First-principles data

* polar orthorhombic (Pca21) ZrO2 with Ba on 6.25% of the cation sites and Nb on 12.5% of the cation sites, stress-free, one quasi-random Zr26Nb4Ba2O64 cell, uniform polarization reversal through the tetragonal structure: r2SCAN meta-GGA (remark: not checked against measurements) ΔEsw (switching barrier) 23.5 meV per formula unit, ΔE between final and initial polarization states, E_final − E_initial, with dopants kept on their original sites -22.2 meV per formula unit, Psp (half the switching charge along c) 48.5 μC/cm²
* wurtzite-type ZnS with cadmium substituted on 4.17% of the cation sites, 0 GPa, one Zn46Cd2S48 quasirandom supercell, lowest of the unconstrained ferroelectric switching paths found, 48 formula units: r²SCAN+rVV10 (remark: not checked against measurements) ΔEsw (switching barrier) 85.6 meV per formula unit
* Sc-doped polar orthorhombic Hf0.5Zr0.5O2 (Pca2₁) with Sc on 12.5% of cation sites and charge-compensating vacancies on 3.12% of O sites, (001) film with εxx = εyy = 0% in the film plane, one Hf14Zr14Sc4O62 SQS supercell, homogeneous reversal, former spacer layers carrying the polarization afterwards and former polar layers acting as spacers: HSE06 on r²SCAN+rVV10 geometries (remark: not checked against measurements) ΔEsw (switching barrier) 37.3 meV per formula unit
* polar orthorhombic (Pca21) HfO2 with Mg on 6.25% of the cation sites and Mo on 6.25% of the cation sites, stress-free, one quasi-random Hf28Mg2Mo2O64 cell, uniform polarization reversal through the tetragonal structure: DFT-LDA (remark: not checked against measurements; the tetragonal structure is distorted) ΔEsw (switching barrier) 58.2 meV per formula unit, ΔE between final and initial polarization states, E_final − E_initial, with dopants kept on their original sites -2.3 meV per formula unit, Psp (half the switching charge along c) 57.1 μC/cm²
* polar orthorhombic (Pca21) Hf0.5Zr0.5O2 with Ce on 12.5% of the cation sites, (111) film at +2% biaxial strain, one quasi-random Hf14Zr14Ce4O64 cell, uniform polarization reversal with the polar and spacer layers swapping roles: r2SCAN meta-GGA (remark: not checked against measurements; another path to the same state is lower) ΔEsw (switching barrier) 39.0 meV per formula unit
* Ba-doped polar orthorhombic Hf0.5Zr0.5O2 (Pca2₁) with Ba on 3.12% of cation sites and charge-compensating vacancies on 1.56% of O sites, (001) film, 0% biaxial strain, Zr16Hf15BaO63 SQS cell, homogeneous polarization switching via the tetragonal phase: DFT-LDA (remark: not checked against measurements; the tetragonal structure is no minimum here, so the path may pass by others) ΔEsw (switching barrier) 64.1 meV per formula unit, ΔE between final and initial polarization states, E_final − E_initial, with dopants kept on their original sites 46.8 meV per formula unit, Psp (half the switching charge along c) 49.5 μC/cm²
* Gd-doped polar orthorhombic HfO2 (Pca2₁) with Gd on 6.25% of cation sites and charge-compensating vacancies on 1.56% of O sites, (001) film with εxx = εyy = -3% in the film plane, one Hf30Gd2O63 SQS supercell, homogeneous reversal, former spacer layers carrying the polarization afterwards and former polar layers acting as spacers: r²SCAN+rVV10 (remark: not checked against measurements) ΔEsw (switching barrier) 74.9 meV per formula unit, ΔE between final and initial polarization states, E_final − E_initial, with dopants kept on their original sites 28.1 meV per formula unit, Psp (half the switching charge along c) 58.3 μC/cm²
* polar Pca2₁ ZrO2 with cation-site Al and anion-site H fractions of 6.25% and 3.12% respectively, zero external stress, single Zr30Al2O62H2 SQS cell, concerted ferroelectric switching by O migration across the cation layers via Pbcm: r2SCAN meta-GGA (remark: not checked against measurements) ΔEsw (switching barrier) 149.4 meV per formula unit, ΔE between final and initial polarization states, E_final − E_initial, with dopants kept on their original sites 31.4 meV per formula unit, Psp (half the switching charge along c) 75.5 μC/cm²
* wurtzite AlN with Mg on 25% of the cation sites and Zr on 25% of the cation sites, with the dopants filling adjacent basal planes in turn, stress-free, Al24Mg12Zr12N48 cell, lowest unconstrained path found for polarization reversal in 48 formula units: r2SCAN meta-GGA (remark: not checked against measurements; its saddle is one of uniform reversal) ΔEsw (switching barrier) 55.0 meV per formula unit
* non-centrosymmetric orthorhombic Pca21 ZrO2 co-substituted with N on 1.56% of the anion positions and Cl on 1.56% of the anion positions, homogeneous switching, Pca2_1 → Pbcm → Pca2_1 with O crossing the cation planes, stress-free Zr32O62NCl cell: DFT-LDA (remark: not checked against measurements) ΔEsw (switching barrier) 120.4 meV per formula unit, ΔE between final and initial polarization states, E_final − E_initial, with dopants kept on their original sites 4.2 meV per formula unit, Psp (half the switching charge along c) 63.9 μC/cm²
* polar orthorhombic (Pca21) ZrO2, (101) film at +1% biaxial strain, uniform polarization reversal with oxygen crossing the cation planes, through Pbcm: DFT-LDA (remark: not checked against measurements) ΔEsw (switching barrier) 151.5 meV per formula unit, Psp (half the switching charge along c) 67.5 μC/cm²
* strontium- and hafnium-codoped wurtzite AlN, with 8.33% and 8.33% of cation sites occupied, respectively, no applied stress, one quasirandom Al40Sr4Hf4N48 supercell, single-domain homogeneous reversal by way of the h-BN-type structure: r²SCAN+rVV10 (remark: not checked against measurements) ΔEsw (switching barrier) 262.5 meV per formula unit, ΔE between final and initial polarization states, E_final − E_initial, with dopants kept on their original sites 25.5 meV per formula unit, Psp (half the switching charge along c) 123.4 μC/cm²
* polar Pca2₁ ZrO2 with cation-site Y and anion-site Cl fractions of 6.25% and 3.12% respectively, unstressed, a single quasi-random Zr30Y2O62Cl2 supercell, uniform P reversal in which polar and spacer layers trade places: r2SCAN meta-GGA (remark: not checked against measurements; another path to the same state is lower) ΔEsw (switching barrier) 61.4 meV per formula unit
* Y-doped polar orthorhombic Hf0.5Zr0.5O2 (Pca2₁) with Y on 12.5% of cation sites and charge-compensating vacancies on 3.12% of O sites, (111) film biaxially strained by +2%, one Hf14Zr14Y4O62 SQS, P reversal in 32 f.u., lowest path found, path unconstrained: HSE06 on r²SCAN+rVV10 geometries (remark: not checked against measurements; the polar phase is strongly distorted) ΔEsw (switching barrier) 47.5 meV per formula unit
* magnesium- and titanium-codoped wurtzite AlN, with 16.7% and 16.7% of cation sites occupied, respectively, (0001) film biaxially strained by -3%, one Al32Mg8Ti8N48 SQS, P reversal in 48 f.u., lowest path found, path unconstrained: DFT-LDA (remark: not checked against measurements) ΔEsw (switching barrier) 83.0 meV per formula unit
* polar orthorhombic (Pca21) HfO2 with Al on 12.5% of the cation sites and Mo on 6.25% of the cation sites, stress-free, one quasi-random Hf26Al4Mo2O64 cell, uniform polarization reversal through the tetragonal structure: HSE06 on r²SCAN+rVV10 geometries (remark: not checked against measurements; the path passes a structure below both polar states; the tetragonal structure is distorted) ΔEsw (switching barrier) 8.3 meV per formula unit